Simulation summary

Calculations on TiCoSi in P31m with DFT (PBEsol) yield a mean density of states in a window of roughly ±0.4 eV centred on E_F of 0.710 states/eV per atom.
With DFT (PBEsol), we obtain for a substitutional C impurity at the N site in Li3N-type Na3N (1 in every 8 substituted) a mean density of states in a window of roughly ±0.4 eV centred on E_F of 0.264 states/eV per atom.
Calculations on Co7Fe in P-6m2 with DFT (PBEsol) (remark: doubtful) yield a mean density of states in a window of roughly ±0.4 eV centred on E_F of 1.049 states/eV per atom, a spin polarization near the Fermi level of -49.18 % and an enthalpy of mixing ΔH_mix with respect to pure P63/mmc cobalt and P63/mmc iron of 20.23 meV atom⁻¹.
Calculations on a substitutional Ge impurity at the As site (site 1 of 2) in TiAs in P63/mmc (1 in every 16 substituted) with DFT (PBE) yield a mean density of states in a window of roughly ±0.4 eV centred on E_F of 0.550 states/eV per atom.
Calculations on SnSi7 in P3m1 with DFT (r2SCAN) yield a mean density of states in a window of roughly ±0.4 eV centred on E_F of 0.076 states/eV per atom.
Calculations on a substitutional Sn impurity at the Bi site in Bi3Th5 in P63/mcm (8.33% Sn-doped) with r2SCAN+SOC yield a mean density of states in a window of roughly ±0.4 eV centred on E_F of 1.020 states/eV per atom.
Calculations on PtSeTe in P3m1 with DFT (PBE) yield a mean density of states in a window of roughly ±0.4 eV centred on E_F of 0.313 states/eV per atom.
With DFT (r2SCAN), we obtain for a neutral N vacancy (site 1 of 2) in Hf4CN3 in I4/mmm (32-atom cell) a mean density of states in a window of roughly ±0.4 eV centred on E_F of 0.276 states/eV per atom.
Calculations on ullmannite NiSbS with DFT (PBEsol) yield a mean density of states in a window of roughly ±0.4 eV centred on E_F of 0.455 states/eV per atom.
Calculations on a substitutional Ag impurity at the Ni site in Ni2Pt in P-3m1 (biaxially strained by -3% in the (0001) plane ({111} in cubic notation), 5.56% replaced by silver) with DFT (PBEsol) yield a mean density of states in a window of roughly ±0.4 eV centred on E_F of 1.405 states/eV per atom, a spin polarization near the Fermi level of -57.82 %, a net magnetic moment of the simulation cell (spin only) of 12.27 Bohr magnetons and a largest local spin magnetic moment μ_spin of 0.696 Bohr magnetons.
With r2SCAN+SOC, we obtain for a substitutional Hf impurity at the Ta site in TaN in P-6m2 (5.56% Hf doping, -2.4% biaxial strain in the (0001) plane) a mean density of states in a window of roughly ±0.4 eV centred on E_F of 0.121 states/eV per atom.
With LAK, we obtain for La4Sb3 in I-43d a mean density of states in a window of roughly ±0.4 eV centred on E_F of 0.851 states/eV per atom.